Computed values

| Formula | Symmetry | Method | Calculated band gap [eV] |
|---|---|---|---|
| tetragonal Ba$_2$Pt$_3$AuBi$_4$ | P$\bar{4}$m2, tetragonal | r2SCAN+rVV10 | 0.0 |